formula, system, theory, remark, result
hydroxyl-terminated α-Al2O3(0001) at a bridging OH coverage of 15.3 nm⁻², "O atom (in a molecule with no bond to the surface; bonded to C and Hf; accepting an H bond from O) of intact adsorbed Hf(MeCp)2Me(OMe), coverage 0.73 × 10¹⁴ cm⁻²", r2SCAN+rVV10, -, internuclear distance of the oxygen-carbon bond 1.41 Å; internuclear distance of the oxygen-hafnium bond 1.98 Å; H···acceptor distance of the hydrogen bond accepted from O 2.13 Å; height h above the top non-H atom of the adsorbate-free slab 3.0 Å
bare Pt(111), "O atom (bonded to C, and to Pt of the surface) of intact adsorbed HCOOH, coverage 0.94 per nm²", r2SCAN+rVV10, -, internuclear distance of the oxygen-carbon bond 1.23 Å; bond length between adsorbate O and surface Pt 2.18 Å; height h above the top non-H atom of the adsorbate-free slab 2.2 Å
"hydroxylated wurtzite ZnO(10-10), with 3.0 terminal OH, 3.0 bridging OH and 3.0 H2O per nm²", "O atom (in CHO2; bonded to C, and to Zn of the surface) of reacted HCOOH (split into CHO2 (on Zn) and H (on O)), coverage 0.75 per nm²", r2SCAN+rVV10, other products may be lower, internuclear distance of the oxygen-carbon bond 1.26 Å; bond length between adsorbate O and surface Zn 2.24 Å; height h above the top non-H atom of the adsorbate-free slab 0.2 Å
"p(2×1)-O/Mo(110) (0.5 ML, threefold hollow)", "O atom (in C3H7O; bonded to C, and to 3 Mo of the surface) of reacted Ti(OiPr)4 (split into C9H21O3Ti (on Mo and O) and C3H7O (on Mo)), coverage 0.55 × 10¹⁴ cm⁻²", r2SCAN+rVV10, other products may be lower, internuclear distance of the oxygen-carbon bond 1.47 Å; minimum O–Mo bond distance to the substrate 2.11 Å; O-Mo bond length to surface (max) 2.22 Å; height h above the top non-H atom of the adsorbate-free slab 0.3 Å